Relaxed structures from a DFT study of Y in place of Ga at the 180° domain wall on (11-20) in wurtzite GaN

They can include metastable forms and reference structures, such as a clean host or a free molecule. Learned potentials proposed many of the starting structures, and made any amorphous part.

The defect with the wall at one place (Ga119N120Y), relaxed in r2SCAN+rVV10:
240
Lattice="10.3488 0 0 0 11.0052 0 0.0009 2.7505 23.9383" pbc="T T T"
N 2.854 3.035 0.844
N 8.028 3.035 0.843
Ga 10.004 3.052 0.848
Ga 7.416 4.838 0.85
N 0.268 4.853 0.844
N 5.44 4.854 0.845
N 2.854 8.537 0.845
N 8.027 8.538 0.846
Ga 2.243 10.34 0.847
Ga 7.415 10.34 0.847
N 0.267 10.355 0.834
N 5.44 10.357 0.843
Ga 4.829 3.051 0.851
Ga 2.243 4.837 0.851
Ga 4.829 8.553 0.852
Ga 10.003 8.554 0.851
N 2.867 0.282 2.405
Ga 4.807 0.28 2.402
N 8.039 0.282 2.404
Ga 9.98 0.281 2.386
N 0.278 2.104 2.405
Ga 2.22 2.106 2.402
N 5.452 2.105 2.41
Ga 7.393 2.107 2.4
N 2.866 5.784 2.41
Ga 4.807 5.782 2.405
N 8.04 5.784 2.408
Ga 9.981 5.782 2.399
N 0.28 7.604 2.404
Ga 2.22 7.608 2.402
N 5.452 7.607 2.411
Ga 7.393 7.608 2.403
N 2.861 3.027 3.991
Ga 4.808 3.029 3.995
N 8.035 3.028 3.987
Ga 9.983 3.031 3.987
N 0.275 4.86 3.984
Ga 2.222 4.859 3.994
N 5.448 4.862 3.994
Ga 7.395 4.86 3.992
N 2.862 8.528 3.991
Ga 4.809 8.531 3.996
N 8.036 8.529 3.99
Ga 9.984 8.529 3.985
N 0.276 10.359 3.962
Ga 2.223 10.361 3.988
N 5.448 10.363 3.991
Ga 7.394 10.361 3.987
Ga 9.983 11.282 5.533
N 0.275 2.106 5.567
Ga 2.224 2.108 5.578
N 5.448 2.111 5.581
Ga 7.396 2.111 5.572
N 2.862 5.777 5.58
Ga 4.811 5.778 5.582
N 8.036 5.779 5.577
Ga 9.985 5.774 5.569
N 0.276 7.605 5.562
Ga 2.224 7.611 5.577
N 5.45 7.612 5.582
Ga 7.4 7.612 5.577
N 2.867 11.282 5.569
Ga 4.813 11.281 5.579
N 8.034 11.283 5.567
N 0.275 4.845 7.148
Ga 9.992 8.533 7.141
N 0.282 10.363 7.089
N 2.857 3.022 7.169
Ga 4.804 3.028 7.166
N 8.037 3.025 7.157
Ga 9.985 3.018 7.154
Ga 2.223 4.855 7.164
N 5.447 4.861 7.17
Ga 7.394 4.856 7.159
N 2.864 8.529 7.164
Ga 4.81 8.533 7.166
N 8.041 8.532 7.162
Ga 2.228 10.364 7.153
N 5.452 10.365 7.169
Ga 7.397 10.361 7.152
Ga 7.388 2.106 8.741
N 2.87 5.776 8.749
N 8.037 5.785 8.74
Ga 9.981 5.774 8.722
N 0.289 7.569 8.697
Ga 7.395 7.609 8.747
N 2.883 11.289 8.737
N 8.046 11.288 8.736
Ga 9.99 11.273 8.666
N 0.274 2.108 8.761
Ga 2.223 2.107 8.768
N 5.45 2.108 8.753
Ga 4.807 5.786 8.76
Ga 2.228 7.602 8.751
N 5.456 7.612 8.755
Ga 4.82 11.286 8.764
N 0.321 10.235 10.089
N 2.863 3.035 10.33
Ga 4.841 3.056 10.319
N 7.992 3.051 10.291
Ga 9.972 3.128 10.288
Ga 2.245 4.842 10.319
N 0.272 4.907 10.302
N 5.433 4.869 10.329
Ga 7.404 4.861 10.306
N 2.875 8.518 10.315
N 8.036 8.522 10.317
Ga 10.012 8.485 10.255
Ga 4.846 8.553 10.326
Ga 2.263 10.322 10.285
Ga 7.442 10.335 10.302
N 5.478 10.363 10.335
Ga 2.94 2.074 12.021
N 4.937 2.107 12.02
Ga 8.057 2.184 12.024
N 10.011 2.366 12.027
Ga 0.331 5.812 12.027
N 2.307 5.783 12.021
Ga 5.511 5.806 12.031
N 7.491 5.786 12.018
Ga 2.92 7.588 12.023
N 4.897 7.608 12.024
Ga 8.102 7.594 12.027
N 10.079 7.63 12.02
Y 0.108 11.27 11.99
N 2.385 11.263 11.981
Ga 5.547 11.305 12.03
N 7.616 11.29 12.023
N 2.31 3.029 13.588
Ga 5.517 3.042 13.6
Ga 0.365 3.099 13.613
N 7.452 3.055 13.618
Ga 2.944 4.862 13.585
N 4.883 4.868 13.594
Ga 8.121 4.876 13.596
N 10.062 4.914 13.623
Ga 0.356 8.48 13.649
N 2.303 8.526 13.596
Ga 5.52 8.522 13.593
N 7.453 8.505 13.6
Ga 2.955 10.358 13.573
N 4.914 10.364 13.594
Ga 8.076 10.322 13.677
N 9.984 10.227 13.84
Ga 2.934 2.108 15.184
N 4.88 2.116 15.185
Ga 8.116 2.114 15.187
N 10.069 2.11 15.178
Ga 0.362 5.774 15.221
N 2.309 5.772 15.186
Ga 5.526 5.78 15.188
N 7.471 5.776 15.191
Ga 2.941 7.608 15.19
N 4.886 7.614 15.189
Ga 8.117 7.602 15.197
N 10.061 7.577 15.233
N 2.307 11.275 15.178
Ga 5.512 11.29 15.199
N 7.452 11.296 15.217
Ga 0.355 11.267 15.259
Ga 0.351 3.018 16.781
N 2.299 3.024 16.772
Ga 5.528 3.026 16.772
N 7.477 3.026 16.775
N 10.062 4.845 16.79
Ga 2.942 4.857 16.773
N 4.89 4.859 16.773
Ga 8.113 4.859 16.775
Ga 0.347 8.532 16.793
N 2.298 8.529 16.773
Ga 5.527 8.531 16.774
N 7.476 8.534 16.775
Ga 2.938 10.362 16.775
N 4.883 10.363 16.779
Ga 8.116 10.368 16.793
N 10.062 10.365 16.842
Ga 2.941 2.11 18.36
N 4.889 2.11 18.36
Ga 8.113 2.11 18.365
Ga 0.353 5.775 18.369
N 2.302 5.777 18.359
Ga 5.527 5.779 18.36
N 7.476 5.78 18.361
Ga 2.939 7.612 18.36
N 4.889 7.612 18.36
Ga 8.115 7.613 18.364
N 10.062 7.606 18.375
Ga 0.357 11.283 18.401
N 2.305 11.282 18.365
Ga 5.525 11.281 18.366
N 7.471 11.284 18.375
N 10.062 13.112 18.37
Ga 0.355 3.031 19.948
N 2.303 3.027 19.946
Ga 5.529 3.029 19.944
N 7.476 3.029 19.949
Ga 2.942 4.86 19.944
N 4.89 4.862 19.946
Ga 8.116 4.86 19.945
N 2.302 8.529 19.947
Ga 5.529 8.53 19.945
N 7.476 8.529 19.949
Ga 2.943 10.36 19.948
N 10.063 4.861 19.953
Ga 0.354 8.529 19.954
N 4.89 10.363 19.951
Ga 8.115 10.362 19.954
N 10.062 10.36 19.973
Ga 0.357 5.782 21.539
N 2.298 5.784 21.529
Ga 5.531 5.782 21.535
N 7.472 5.784 21.529
Ga 2.944 7.608 21.536
N 4.885 7.606 21.53
Ga 8.118 7.608 21.537
N 10.059 7.605 21.536
Ga 0.358 11.285 21.55
N 2.299 11.287 21.532
Ga 5.531 11.285 21.538
N 7.471 11.287 21.535
Ga 2.945 13.111 21.534
N 4.885 13.11 21.528
Ga 8.118 13.111 21.536
N 10.059 13.109 21.53
N 2.311 3.035 23.092
N 7.483 3.035 23.093
Ga 0.335 3.052 23.085
Ga 5.507 3.051 23.088
Ga 2.922 4.838 23.088
Ga 8.095 4.837 23.088
N 4.897 4.854 23.094
N 10.071 4.853 23.095
N 2.31 8.536 23.095
N 7.483 8.537 23.095
Ga 0.334 8.552 23.091
Ga 5.508 8.553 23.089
Ga 2.922 10.339 23.09
Ga 8.095 10.339 23.092
N 4.897 10.356 23.096
N 10.07 10.354 23.102

The defect with the wall at one place (Ga119N120Y), relaxed in r2SCAN+rVV10:
240
Lattice="10.3488 0 0 0 11.0052 0 0.0009 2.7505 23.9383" pbc="T T T"
N 2.861 3.035 0.846
N 8.034 3.035 0.847
N 0.274 4.853 0.848
N 5.447 4.855 0.847
N 2.861 8.538 0.848
N 8.033 8.538 0.849
Ga 2.249 10.34 0.849
N 0.273 10.355 0.839
N 5.447 10.357 0.845
Ga 4.837 3.051 0.853
Ga 10.01 3.052 0.852
Ga 2.25 4.838 0.854
Ga 7.422 4.838 0.853
Ga 4.837 8.554 0.853
Ga 10.009 8.554 0.855
Ga 7.421 10.341 0.851
N 2.873 0.283 2.406
Ga 4.813 0.281 2.403
N 8.045 0.282 2.409
Ga 9.987 0.281 2.391
N 0.285 2.105 2.408
Ga 2.226 2.107 2.404
N 5.459 2.105 2.412
Ga 7.4 2.107 2.405
N 2.873 5.785 2.412
Ga 4.814 5.783 2.406
N 8.046 5.784 2.412
Ga 9.988 5.782 2.403
N 0.286 7.605 2.408
Ga 2.227 7.609 2.405
N 5.459 7.607 2.413
Ga 7.4 7.609 2.407
N 2.868 3.029 3.992
Ga 4.815 3.03 3.997
N 8.042 3.028 3.994
Ga 9.99 3.031 3.991
N 0.281 4.861 3.988
Ga 2.228 4.861 3.996
N 5.455 4.862 3.995
Ga 7.402 4.86 3.997
N 2.868 8.53 3.993
Ga 4.816 8.531 3.997
N 8.042 8.529 3.995
Ga 9.99 8.53 3.989
N 0.282 10.36 3.967
Ga 2.229 10.362 3.987
N 5.455 10.363 3.99
Ga 7.401 10.361 3.993
Ga 9.988 11.284 5.54
N 0.282 2.108 5.57
Ga 2.231 2.11 5.576
N 5.455 2.111 5.581
Ga 7.403 2.11 5.58
N 2.869 5.78 5.58
Ga 4.817 5.779 5.581
N 8.042 5.778 5.582
Ga 9.992 5.775 5.573
N 0.282 7.607 5.568
Ga 2.23 7.613 5.578
N 5.456 7.612 5.582
Ga 7.405 7.612 5.582
N 2.873 11.284 5.567
Ga 4.82 11.282 5.575
N 8.04 11.283 5.576
Ga 9.997 8.533 7.149
N 0.283 10.366 7.099
Ga 2.229 10.369 7.148
N 2.868 3.026 7.165
Ga 4.817 3.027 7.169
N 8.045 3.024 7.169
Ga 9.994 3.018 7.159
N 0.283 4.846 7.152
Ga 2.231 4.859 7.166
N 5.455 4.86 7.168
Ga 7.402 4.857 7.168
N 2.868 8.535 7.167
Ga 4.817 8.532 7.168
N 8.047 8.53 7.169
N 5.461 10.363 7.162
Ga 7.407 10.362 7.166
Ga 9.982 5.774 8.721
N 0.283 7.578 8.709
Ga 2.228 7.603 8.744
N 2.892 11.296 8.724
Ga 4.832 11.291 8.742
Ga 9.989 11.268 8.682
N 0.275 2.11 8.763
Ga 2.228 2.115 8.754
N 5.465 2.117 8.756
Ga 7.411 2.108 8.757
N 2.874 5.777 8.75
Ga 4.819 5.781 8.753
N 8.036 5.772 8.755
N 5.458 7.614 8.753
Ga 7.403 7.609 8.751
N 8.037 11.275 8.764
N 0.36 10.227 10.101
Ga 4.827 3.042 10.341
N 2.892 3.055 10.323
Ga 9.98 3.099 10.328
N 0.282 4.914 10.318
Ga 2.223 4.876 10.345
N 5.462 4.868 10.348
N 2.891 8.505 10.341
Ga 4.825 8.522 10.348
N 8.041 8.526 10.346
Ga 9.989 8.48 10.293
Ga 2.269 10.322 10.265
N 5.431 10.364 10.348
N 8.034 3.029 10.353
Ga 7.401 4.863 10.356
Ga 7.389 10.358 10.369
N 5.408 2.107 11.922
Ga 7.405 2.073 11.92
Ga 2.288 2.183 11.917
N 0.334 2.366 11.914
N 2.854 5.786 11.923
Ga 4.834 5.806 11.911
N 8.038 5.783 11.921
Ga 10.013 5.812 11.914
N 0.265 7.63 11.922
Ga 2.243 7.594 11.915
N 5.448 7.609 11.918
Ga 7.424 7.588 11.919
N 2.729 11.289 11.919
Ga 4.797 11.305 11.912
N 7.96 11.262 11.961
Y 10.236 11.27 11.951
N 7.481 3.034 13.611
Ga 5.504 3.056 13.622
Ga 8.099 4.841 13.623
Ga 2.941 4.86 13.635
N 4.912 4.868 13.612
N 10.073 4.907 13.64
N 2.308 8.522 13.625
N 7.47 8.518 13.627
Ga 5.499 8.553 13.616
Ga 2.902 10.335 13.64
N 4.867 10.363 13.607
Ga 0.373 3.128 13.654
N 2.353 3.051 13.651
Ga 0.333 8.485 13.686
Ga 8.081 10.322 13.657
N 10.024 10.235 13.852
Ga 2.957 2.106 15.2
N 4.895 2.107 15.188
Ga 8.121 2.106 15.173
N 10.071 2.108 15.18
Ga 0.364 5.774 15.22
N 2.307 5.785 15.201
Ga 5.538 5.785 15.182
N 7.475 5.775 15.192
Ga 2.95 7.609 15.195
N 4.888 7.612 15.187
Ga 8.117 7.601 15.191
N 10.056 7.569 15.245
N 2.299 11.288 15.206
Ga 5.525 11.286 15.178
N 7.462 11.289 15.204
Ga 0.355 11.273 15.276
Ga 0.359 3.018 16.787
N 2.308 3.024 16.784
Ga 5.54 3.027 16.775
N 7.487 3.022 16.772
N 10.07 4.844 16.794
Ga 2.951 4.856 16.783
N 4.898 4.86 16.771
Ga 8.122 4.855 16.778
Ga 0.352 8.532 16.801
N 2.303 8.531 16.78
Ga 5.534 8.532 16.776
N 7.481 8.529 16.778
Ga 2.947 10.361 16.79
N 4.893 10.365 16.772
Ga 8.117 10.363 16.789
N 10.062 10.362 16.852
Ga 2.949 2.11 18.369
N 4.897 2.11 18.36
Ga 0.359 5.773 18.372
N 2.309 5.778 18.365
Ga 5.534 5.777 18.36
N 7.482 5.777 18.362
Ga 2.945 7.612 18.366
N 4.894 7.611 18.36
Ga 8.12 7.611 18.365
N 10.068 7.604 18.38
Ga 0.362 11.281 18.408
N 2.311 11.283 18.375
Ga 5.532 11.281 18.363
N 7.478 11.282 18.372
Ga 8.12 13.113 18.363
N 10.069 13.111 18.373
Ga 5.537 3.029 19.946
N 7.484 3.027 19.949
Ga 2.949 4.859 19.949
N 4.897 4.861 19.948
Ga 8.122 4.859 19.948
Ga 5.535 8.53 19.946
Ga 0.361 3.03 19.953
N 2.309 3.028 19.953
N 10.07 4.859 19.958
Ga 0.36 8.528 19.959
N 2.309 8.529 19.953
N 7.482 8.528 19.952
Ga 2.951 10.36 19.955
N 4.897 10.363 19.95
Ga 8.121 10.361 19.954
N 10.068 10.358 19.98
Ga 0.363 5.782 21.543
N 2.305 5.784 21.533
Ga 5.538 5.782 21.537
N 7.479 5.783 21.532
Ga 2.951 7.608 21.54
N 4.892 7.606 21.532
Ga 8.124 7.607 21.54
N 10.065 7.604 21.54
N 2.305 11.287 21.538
Ga 5.538 11.284 21.539
N 7.478 11.287 21.537
Ga 2.951 13.111 21.54
N 4.892 13.109 21.53
Ga 8.125 13.111 21.538
N 10.066 13.108 21.534
Ga 0.364 11.285 21.555
N 2.317 3.035 23.096
N 7.49 3.034 23.096
Ga 0.341 3.051 23.089
Ga 5.515 3.051 23.089
Ga 2.929 4.838 23.091
Ga 8.101 4.837 23.091
N 4.904 4.854 23.096
N 10.077 4.853 23.099
N 2.317 8.536 23.098
N 7.49 8.536 23.098
Ga 0.341 8.552 23.095
Ga 5.515 8.553 23.091
Ga 2.929 10.339 23.094
Ga 8.101 10.339 23.095
N 4.904 10.356 23.098
N 10.077 10.354 23.106

The defect with the wall at one place (Ga119N120Y), relaxed in r2SCAN+rVV10:
240
Lattice="10.3488 0 0 0 11.0052 0 0.0009 2.7505 23.9383" pbc="T T T"
N 2.861 3.035 0.848
N 8.035 3.034 0.847
N 0.274 4.853 0.847
N 5.448 4.855 0.849
N 2.862 8.538 0.85
N 8.034 8.537 0.849
N 0.274 10.356 0.839
N 5.448 10.357 0.846
Ga 4.837 3.052 0.854
Ga 10.011 3.052 0.852
Ga 2.25 4.837 0.854
Ga 7.423 4.837 0.854
Ga 4.837 8.554 0.855
Ga 10.01 8.554 0.854
Ga 2.249 10.34 0.851
Ga 7.423 10.34 0.851
N 2.872 0.283 2.408
Ga 4.813 0.281 2.404
N 8.045 0.282 2.409
Ga 9.986 0.281 2.393
N 0.284 2.104 2.409
Ga 2.226 2.107 2.405
N 5.459 2.105 2.413
Ga 7.4 2.106 2.406
N 2.872 5.784 2.413
Ga 4.813 5.782 2.407
N 8.046 5.784 2.413
Ga 9.987 5.782 2.403
N 0.285 7.605 2.409
Ga 2.226 7.608 2.406
N 5.459 7.607 2.414
Ga 7.4 7.608 2.406
N 2.866 3.028 3.994
Ga 4.814 3.029 3.998
N 8.04 3.027 3.995
Ga 9.988 3.03 3.992
N 0.28 4.86 3.989
Ga 2.227 4.86 3.997
N 5.453 4.862 3.996
Ga 7.401 4.859 3.998
N 2.867 8.529 3.994
Ga 4.814 8.531 3.998
N 8.04 8.529 3.995
Ga 9.989 8.53 3.99
N 0.28 10.36 3.972
Ga 2.227 10.362 3.99
N 5.453 10.363 3.992
Ga 7.399 10.361 3.992
Ga 9.986 11.283 5.545
N 0.279 2.108 5.573
Ga 2.228 2.109 5.578
N 5.453 2.11 5.582
Ga 7.401 2.11 5.581
N 2.866 5.779 5.582
Ga 4.815 5.778 5.582
N 8.04 5.778 5.583
Ga 9.99 5.775 5.574
N 0.28 7.606 5.57
Ga 2.228 7.612 5.579
N 5.453 7.612 5.583
Ga 7.402 7.612 5.581
N 2.869 11.283 5.571
Ga 4.816 11.281 5.576
N 8.038 11.283 5.575
N 0.278 10.363 7.108
N 2.864 3.025 7.167
Ga 4.814 3.025 7.17
N 8.041 3.024 7.17
Ga 9.989 3.02 7.162
N 0.28 4.847 7.155
Ga 2.228 4.858 7.166
N 5.452 4.859 7.169
Ga 7.399 4.857 7.167
N 2.865 8.533 7.168
Ga 4.814 8.531 7.169
N 8.042 8.53 7.168
Ga 9.992 8.531 7.15
Ga 2.225 10.366 7.154
N 5.455 10.363 7.164
Ga 7.402 10.363 7.162
Ga 9.983 5.774 8.727
N 0.279 7.583 8.715
Ga 2.225 7.606 8.749
N 2.876 11.292 8.733
Ga 4.814 11.288 8.744
Ga 9.99 11.265 8.691
N 0.27 2.109 8.764
Ga 2.224 2.113 8.758
N 5.46 2.113 8.759
Ga 7.407 2.11 8.762
N 2.87 5.777 8.751
Ga 4.816 5.778 8.756
N 8.035 5.775 8.755
N 5.455 7.611 8.754
Ga 7.401 7.61 8.753
N 8.034 11.275 8.759
N 0.35 10.249 10.143
N 2.877 3.044 10.33
Ga 4.814 3.041 10.335
Ga 9.989 3.094 10.331
N 0.278 4.914 10.326
Ga 2.225 4.873 10.341
Ga 7.4 4.866 10.348
N 2.875 8.5 10.346
Ga 4.813 8.513 10.346
N 8.034 8.526 10.348
Ga 9.989 8.484 10.297
Ga 2.263 10.332 10.295
N 5.401 10.36 10.344
Ga 7.348 10.353 10.335
N 8.034 3.027 10.357
N 5.454 4.872 10.351
N 5.407 2.121 11.941
N 0.358 2.352 11.942
N 2.865 5.782 11.94
Ga 4.81 5.784 11.945
N 8.048 5.779 11.939
Ga 9.99 5.793 11.942
N 0.275 7.624 11.937
Ga 2.221 7.61 11.945
N 5.465 7.607 11.938
Ga 7.406 7.606 11.946
N 2.793 11.286 11.944
Ga 4.781 11.286 11.949
N 7.857 11.277 11.944
Ga 7.346 2.12 11.95
Ga 2.265 2.175 11.95
Y 10.054 11.283 11.955
N 8.03 3.031 13.513
N 2.873 3.061 13.537
Ga 4.837 3.07 13.518
Ga 10.012 3.121 13.533
Ga 7.424 4.843 13.507
N 0.265 4.918 13.539
Ga 2.242 4.858 13.517
N 5.451 4.869 13.51
N 2.876 8.507 13.512
Ga 4.836 8.532 13.508
N 8.023 8.526 13.522
Ga 7.355 10.318 13.517
N 5.38 10.357 13.532
Ga 10.013 8.49 13.559
Ga 2.289 10.314 13.57
N 0.344 10.225 13.723
Ga 2.946 2.107 15.227
N 4.92 2.117 15.209
Ga 8.102 2.073 15.208
N 10.084 2.095 15.2
Ga 0.345 5.805 15.249
N 2.321 5.787 15.223
Ga 5.515 5.798 15.218
N 7.487 5.773 15.212
Ga 2.934 7.587 15.223
N 4.912 7.605 15.216
Ga 8.083 7.58 15.228
N 2.359 11.31 15.24
Ga 5.496 11.309 15.226
N 7.476 11.276 15.208
N 10.05 7.58 15.256
Ga 0.382 11.294 15.295
Ga 0.365 3.023 16.775
N 2.307 3.036 16.787
Ga 5.549 3.032 16.775
N 7.49 3.023 16.775
N 10.069 4.843 16.792
Ga 2.955 4.859 16.78
N 4.896 4.854 16.781
Ga 8.128 4.85 16.773
Ga 0.36 8.537 16.783
N 2.305 8.54 16.778
Ga 5.539 8.534 16.778
N 7.478 8.535 16.786
Ga 2.962 10.363 16.795
N 4.899 10.358 16.792
Ga 8.122 10.361 16.775
N 10.063 10.36 16.83
Ga 2.953 2.11 18.37
N 4.902 2.111 18.363
Ga 0.364 5.777 18.373
N 2.312 5.78 18.366
Ga 5.539 5.78 18.366
N 7.487 5.776 18.361
Ga 2.949 7.613 18.367
N 4.897 7.612 18.365
Ga 8.127 7.609 18.369
N 10.075 7.609 18.372
Ga 0.364 11.282 18.399
N 2.313 11.283 18.378
Ga 5.542 11.284 18.375
N 7.487 11.28 18.367
Ga 8.129 13.111 18.367
N 10.076 13.113 18.368
Ga 0.365 3.03 19.95
Ga 5.54 3.029 19.947
N 7.487 3.026 19.949
Ga 2.952 4.861 19.95
Ga 8.126 4.859 19.947
Ga 5.538 8.53 19.949
N 2.313 3.029 19.953
N 4.9 4.861 19.95
N 10.073 4.86 19.955
Ga 0.364 8.529 19.954
N 2.312 8.531 19.953
N 7.486 8.528 19.952
Ga 2.953 10.362 19.957
N 4.901 10.363 19.956
Ga 8.125 10.36 19.952
N 10.072 10.359 19.971
Ga 0.366 5.782 21.542
N 2.307 5.784 21.534
Ga 5.54 5.782 21.54
N 7.481 5.783 21.532
Ga 2.953 7.608 21.541
N 4.894 7.606 21.534
Ga 8.127 7.607 21.541
N 10.068 7.605 21.537
N 2.307 11.288 21.54
Ga 5.541 11.285 21.543
N 7.481 11.286 21.535
Ga 2.954 13.112 21.54
N 4.895 13.11 21.532
Ga 8.127 13.11 21.539
N 10.069 13.109 21.532
Ga 0.366 11.285 21.551
N 2.319 3.035 23.097
N 7.492 3.034 23.096
Ga 0.343 3.052 23.089
Ga 5.516 3.051 23.091
Ga 2.93 4.838 23.092
Ga 8.103 4.837 23.091
N 4.906 4.854 23.098
N 10.079 4.853 23.098
N 2.318 8.537 23.099
N 7.492 8.536 23.099
Ga 0.342 8.553 23.094
Ga 5.516 8.553 23.093
Ga 2.93 10.339 23.096
Ga 8.103 10.339 23.094
N 4.906 10.356 23.101
N 10.078 10.354 23.103

The defect with the wall at one place (Ga119N120Y), relaxed in r2SCAN+rVV10:
240
Lattice="10.3488 0 0 0 11.0052 0 0.0009 2.7505 23.9383" pbc="T T T"
N 2.86 3.035 0.846
N 8.034 3.035 0.848
N 0.273 4.854 0.847
N 5.446 4.854 0.848
N 2.86 8.538 0.848
N 8.033 8.538 0.85
Ga 2.248 10.341 0.85
N 0.273 10.356 0.839
N 5.446 10.357 0.846
Ga 4.835 3.051 0.853
Ga 10.01 3.052 0.852
Ga 2.249 4.838 0.853
Ga 7.422 4.838 0.854
Ga 4.835 8.554 0.855
Ga 10.009 8.554 0.854
Ga 7.421 10.34 0.852
N 2.872 0.283 2.407
Ga 4.812 0.281 2.403
N 8.044 0.282 2.409
Ga 9.986 0.281 2.393
N 0.284 2.105 2.409
Ga 2.225 2.107 2.404
N 5.458 2.105 2.413
Ga 7.399 2.107 2.406
N 2.872 5.784 2.412
Ga 4.812 5.782 2.407
N 8.045 5.784 2.413
Ga 9.987 5.782 2.404
N 0.285 7.605 2.409
Ga 2.225 7.608 2.406
N 5.458 7.607 2.414
Ga 7.399 7.608 2.407
N 2.866 3.028 3.993
Ga 4.814 3.03 3.998
N 8.04 3.028 3.995
Ga 9.988 3.031 3.992
N 0.28 4.861 3.99
Ga 2.227 4.86 3.997
N 5.453 4.862 3.996
Ga 7.401 4.86 3.998
N 2.866 8.53 3.994
Ga 4.814 8.531 3.998
N 8.04 8.529 3.995
Ga 9.989 8.53 3.991
N 0.28 10.361 3.971
Ga 2.227 10.362 3.989
N 5.453 10.363 3.991
Ga 7.399 10.361 3.993
Ga 9.986 11.284 5.545
N 0.28 2.108 5.573
Ga 2.229 2.11 5.578
N 5.453 2.11 5.582
Ga 7.401 2.111 5.581
N 2.867 5.779 5.581
Ga 4.815 5.778 5.583
N 8.041 5.778 5.583
Ga 9.99 5.775 5.575
N 0.28 7.607 5.57
Ga 2.228 7.612 5.58
N 5.454 7.612 5.583
Ga 7.403 7.612 5.582
N 2.869 11.283 5.571
Ga 4.817 11.281 5.576
N 8.038 11.283 5.575
N 0.28 10.364 7.108
N 2.866 3.025 7.167
Ga 4.815 3.026 7.17
N 8.042 3.025 7.17
Ga 9.99 3.02 7.162
N 0.281 4.848 7.156
Ga 2.23 4.858 7.167
N 5.453 4.859 7.17
Ga 7.4 4.858 7.169
N 2.866 8.533 7.169
Ga 4.815 8.531 7.17
N 8.043 8.531 7.169
Ga 9.993 8.531 7.152
Ga 2.226 10.367 7.154
N 5.457 10.364 7.164
Ga 7.403 10.364 7.163
Ga 9.984 5.775 8.729
N 0.281 7.583 8.716
Ga 2.227 7.605 8.749
N 2.879 11.293 8.732
Ga 4.816 11.288 8.743
Ga 9.992 11.266 8.69
N 0.272 2.11 8.764
Ga 2.225 2.113 8.757
N 5.462 2.114 8.759
Ga 7.409 2.111 8.761
N 2.872 5.777 8.751
Ga 4.818 5.778 8.757
N 8.037 5.776 8.756
N 5.457 7.611 8.755
Ga 7.402 7.611 8.754
N 8.036 11.277 8.759
N 0.354 10.248 10.14
N 2.878 3.045 10.328
Ga 4.816 3.04 10.338
Ga 9.993 3.092 10.334
N 0.28 4.915 10.329
Ga 2.227 4.875 10.344
N 2.879 8.5 10.348
N 8.037 8.529 10.348
Ga 9.994 8.482 10.3
Ga 2.268 10.334 10.295
N 5.404 10.359 10.341
Ga 7.351 10.357 10.339
N 8.037 3.031 10.356
N 5.457 4.871 10.352
Ga 7.404 4.87 10.353
Ga 4.817 8.511 10.35
N 5.404 2.126 11.944
Ga 7.35 2.124 11.942
Ga 2.267 2.175 11.941
N 0.353 2.349 11.944
N 2.864 5.776 11.944
Ga 4.815 5.781 11.942
N 8.046 5.778 11.946
Ga 9.995 5.793 11.944
N 0.273 7.636 11.948
Ga 2.225 7.612 11.944
N 5.462 7.612 11.945
Ga 7.41 7.613 11.943
N 2.791 11.279 11.946
Ga 4.788 11.282 11.943
N 7.861 11.278 11.947
Y 10.062 11.272 11.952
N 8.044 3.033 13.53
Ga 2.226 4.872 13.547
N 5.463 4.865 13.533
Ga 7.403 4.864 13.541
N 2.884 8.504 13.54
Ga 4.815 8.514 13.543
N 8.043 8.533 13.54
N 5.411 10.353 13.544
Ga 4.816 3.043 13.553
N 2.884 3.051 13.556
Ga 9.992 3.094 13.558
N 0.286 4.908 13.557
Ga 9.992 8.486 13.599
Ga 2.27 10.331 13.602
Ga 7.351 10.352 13.558
N 0.366 10.242 13.765
N 0.266 2.106 15.103
Ga 2.248 2.095 15.1
N 5.463 2.107 15.102
Ga 7.436 2.084 15.099
N 2.868 5.785 15.112
Ga 4.841 5.8 15.102
N 8.029 5.777 15.113
Ga 10.005 5.793 15.133
Ga 2.246 7.583 15.113
N 5.451 7.603 15.11
Ga 7.422 7.583 15.106
N 2.883 11.309 15.129
Ga 4.843 11.313 15.116
N 8.035 11.277 15.11
N 0.273 7.573 15.153
Ga 10.024 11.293 15.18
Ga 0.34 3.045 16.813
N 2.314 3.034 16.8
Ga 5.521 3.047 16.802
N 7.495 3.025 16.799
Ga 2.931 4.836 16.805
Ga 8.094 4.831 16.812
N 10.069 4.841 16.816
N 4.908 4.85 16.797
N 2.318 8.545 16.801
Ga 5.514 8.55 16.806
N 7.49 8.529 16.801
Ga 0.341 8.559 16.82
Ga 2.935 10.347 16.816
Ga 8.087 10.336 16.819
N 4.912 10.356 16.806
N 10.057 10.353 16.86
Ga 0.363 5.779 18.365
N 2.305 5.784 18.363
Ga 5.536 5.78 18.36
N 7.477 5.782 18.369
Ga 2.949 7.611 18.36
N 4.891 7.605 18.366
Ga 8.127 7.606 18.363
N 10.068 7.603 18.376
Ga 0.363 11.284 18.393
N 2.306 11.288 18.375
Ga 5.536 11.285 18.369
N 7.474 11.287 18.377
Ga 2.95 13.113 18.361
N 4.892 13.11 18.364
Ga 8.125 13.108 18.364
N 10.067 13.107 18.374
N 2.31 3.027 19.949
Ga 5.537 3.03 19.948
Ga 2.95 4.859 19.949
N 4.897 4.862 19.949
Ga 5.537 8.531 19.95
Ga 0.363 3.032 19.953
N 7.484 3.026 19.95
Ga 8.125 4.857 19.952
N 10.072 4.862 19.954
Ga 0.362 8.53 19.957
N 2.31 8.528 19.951
N 7.484 8.527 19.95
Ga 2.951 10.359 19.956
N 4.896 10.363 19.954
Ga 8.124 10.358 19.957
N 10.07 10.361 19.971
Ga 0.363 5.782 21.541
N 2.305 5.784 21.532
Ga 5.537 5.781 21.538
N 7.479 5.783 21.533
Ga 2.951 7.608 21.539
N 4.892 7.606 21.533
Ga 8.124 7.608 21.54
N 10.065 7.605 21.537
N 2.305 11.287 21.537
Ga 5.537 11.284 21.541
N 7.478 11.286 21.537
Ga 2.951 13.112 21.538
N 4.892 13.109 21.53
Ga 8.124 13.111 21.539
N 10.066 13.109 21.533
Ga 0.364 11.285 21.55
N 2.317 3.035 23.095
N 7.49 3.034 23.097
Ga 0.341 3.052 23.089
Ga 5.514 3.051 23.09
Ga 2.928 4.838 23.091
Ga 8.101 4.837 23.092
N 4.904 4.854 23.097
N 10.077 4.854 23.098
N 2.316 8.536 23.098
N 7.49 8.536 23.099
Ga 0.34 8.553 23.094
Ga 5.514 8.553 23.092
Ga 2.928 10.339 23.094
Ga 8.101 10.339 23.095
N 4.904 10.356 23.1
N 10.077 10.354 23.104
